With r2SCAN + SOC, we obtain for n-type carriers in Cu1 Hf1 In1 S4 (Imma, No. 74) (remark: The undoped crystal's own electrons and holes change the coefficient by 10 μV/K or more up to 10¹⁸ per cm³ at 600 K and up to 10¹⁹ at 900 K, and the second set's often at heavier doping and lower temperature too. Those values hang on the gap, and on giving electrons and holes the same relaxation time. r2SCAN usually makes a gap too narrow. HSE06 gives these bands a gap of 1.29 eV) an absolute Seebeck coefficient S(T = 900 K) at doping level N = 1e+18 cm⁻³ of -191 uV/K, an absolute Seebeck coefficient S(T = 900 K) at doping level N = 1e+19 cm⁻³ of -290 uV/K, an absolute Seebeck coefficient S(T = 900 K) at doping level N = 1e+20 cm⁻³ of -179 uV/K and an absolute Seebeck coefficient S(T = 900 K) at doping level N = 1e+21 cm⁻³ of -80 uV/K.

With r2SCAN+U, we obtain for C4 Mn3 O12 Sr1 (R32, No. 155) a magnetic moment of 0.00 Bohr magnetons per atom.